Simulation summary

ICl3 (P-1, No. 2), under an applied pressure of 4 GPa / r2SCAN+D3(BJ) / calculated lowest direct bandgap: 1.633 eV
Ag2SnF6 (P-31m, No. 162), using the Na2SnF6 cell parameters / DD-r2SCANH / calculated lowest direct bandgap: 5.308 eV
Mg3PCl3 (Pm) / PBEsol / calculated lowest direct bandgap: 1.889 eV
MgZn4SeTe4 (Imm2), +1.2% uniaxial strain along [001] / M06-SX / calculated lowest direct bandgap: 2.336 eV
SiTiN2O (I4mm, No. 107) / PBEsol / calculated lowest direct bandgap: 2.020 eV
Al5C3N (P63mc, No. 186), -3% (10-10) biaxial strain / HSE06 / calculated lowest direct bandgap: 2.150 eV
SnCN2 (P63/mmc) / HSE06 (remark: doubtful) / calculated lowest direct bandgap: 2.210 eV
Na3AgBr3I (Cm, No. 8) / RS-DDH / calculated lowest direct bandgap: 5.660 eV
HfPtSi (F-43m, No. 216), uniaxial [001] strain of -2% / HSE06 / calculated lowest direct bandgap: 2.660 eV
K2MgH4 (I4/mmm, No. 139) / HSE06 / calculated lowest direct bandgap: 4.932 eV
InAl4N2P3 (R3m, No. 160), +2% (10-10) biaxial strain / HISS+SOC / calculated lowest direct bandgap: 0.810 eV / elastic strain energy: 9.749 meV/atom / half-trace of the in-plane stress tensor (compression negative): 4.615 GPa
LaAs2 (P21/c, No. 14) / TASK / calculated lowest direct bandgap: 1.085 eV
CdB2O4 (Cccm) / B3LYP / calculated lowest direct bandgap: 4.849 eV / G_H: 46.46 GPa / polycrystalline Young's modulus (Hill): 123.8 GPa / ν (Hill average): 0.332 / isotropic aggregate V_P: 6.178 km s⁻¹ / transverse acoustic velocity v_T in polycrystalline form: 3.099 km s⁻¹
HfSSe (P3m1), +1% biaxial strain in the (0001) plane / HSE06+D3(BJ) / calculated lowest direct bandgap: 1.847 eV / elastic strain energy: 2.302 meV/atom / half-trace of the in-plane stress tensor (compression negative): 1.620 GPa
LiAgTe (Cmme) / HSE06 / calculated lowest direct bandgap: 3.128 eV
Ga2Al2P3Sb (C2, No. 5), under an applied pressure of 6 GPa / HSE06 / calculated lowest direct bandgap: 1.688 eV